First-principles data

[LDA] cubic FeCo intermetallic (Pm-3m): total magnetic moment per atom = 2.2 μ_B/atom [experimental value: saturation moment per atom 2.35 μB (CsCl type (B2), atomically ordered)]
[LDA] NiPS3 (C2/m) (remark: not the ground state): total magnetic moment per atom = 0.0 μ_B/atom
[PBE] CoCu (C2/m), (100) surface, 16.5 Å film: total magnetic moment per atom = 0.8 μ_B/atom
[PBE] monoclinic ordered NiCl1.5Br0.5 (C2/m), two-dimensional (2D) nanosheet, thickness of 2 layers: total magnetic moment per atom = 0.7 μ_B/atom
[PBE] cubic GaS8V4: total magnetic moment per atom = 0.4 μ_B/atom [experimental value: saturation moment per atom 0.062 μB]
[LDA] tetragonal FeCoNi2 intermetallic (P4mm): total magnetic moment per atom = 1.3 μ_B/atom
[r²SCAN] cubic Mn3AlC (manganese aluminum carbide) (Pm-3m): total magnetic moment per atom = 1.9 μ_B/atom [experimental value: saturation moment per atom 0.756 μB]
[PBEsol] MnBi (P63/mmc), (10-10) surface, 7.3 Å film: total magnetic moment per atom = 1.8 μ_B/atom
[PBEsol] orthorhombic Ti2Nb2CoRu3 intermetallic (Fmmm): total magnetic moment per atom = 0.2 μ_B/atom
[PBEsol] tetragonal Ni3Fe intermetallic (I4/mmm), (100) face, 5.2 Å thick: total magnetic moment per atom = 1.2 μ_B/atom
[PBEsol] (100) rutile O2V surface (P42/mnm), 11.3 Å thick: total magnetic moment per atom = 0.3 μ_B/atom
[PBEsol] orthorhombic RhCo4 intermetallic (Immm): total magnetic moment per atom = 1.4 μ_B/atom
[PBE] (100) C38-type AlGeMn surface, 9.6 Å thick: total magnetic moment per atom = 0.8 μ_B/atom
[PBEsol] (001) trirutile CoO6Ta2 surface, 9.0 Å thick: total magnetic moment per atom = 0.3 μ_B/atom
[rev-vdW-DF2] rhombohedral FeBi2Se4 (iron bismuth selenide) (R-3m), two-dimensional (2D) nanosheet, 1-layer: total magnetic moment per atom = 0.6 μ_B/atom
[r²SCAN] orthorhombic NiFe intermetallic (Pmma), (001) face, 4.3 Å thick: total magnetic moment per atom = 1.9 μ_B/atom